First-principles data

Re_Ta in D022 tantalum trialuminide (substituted fraction x = 1/9) was studied in WC (remark: doubtful: it includes the strain energy of another functional's geometry), where its substitution energy equals 0.81 eV. Within PET-OMat-S (machine-learned potential), Hg_i^{×} in SnHgBaS4 (space group Ama2, #40) (vs. pure elements, 28 atoms/cell) is found to have an energy of formation of 0.62 eV. Within r2SCAN+SOC, B5P2AsSb2(010) (space group Imm2, #44) (thickness t = 5.1 Å) (remark: doubtful: it includes the strain energy of another functional's geometry) is found to have a γ_surf of 1.46 J m⁻². The (010) surface of Rb2P2MnS6 (space group P21/c) (6.1 Å film) was studied in r2SCAN meta-GGA, where its total magnetic moment per atom equals 0.45 μ_B/atom.